Calculated properties

| compound | symmetry | system | theory | remark | E_vac − E_F [eV] |
|---|---|---|---|---|---|
| Sb4AsTe4Br | - | neutral V_Te center (site 2 of 4) in a sheet, 20-atom cell | PBEsol | doubtful | 4.93 |
| Pd2Ni3 (100) surface | No. 12 | 7.4 Å film | PBE | - | 4.88 |
| IrAl3 | Pm-3m | (111) surface, 13.3 Å film | PBE | - | 4.38 |
| PbSnSTe | Pmmn | (100) surface, 6.5 Å film | r2SCAN | - | 4.05 |
| BiSb3Te6 | - | neutral Sb_Te center (site 4 of 6) in a sheet, 20-atom cell | SCAN | - | 5.01 |
| ε-Au3In (100) surface | - | 9.4 Å film | PBEsol | - | 4.93 |
| ZrPtSi2 | Pmn21 | (100) surface, 8.1 Å film | PBEsol | - | 4.18 |
| ordered Ta0.5Nb0.5Al3 (010) surface | No. 12 | 7.7 Å film | r2SCAN | - | 4.38 |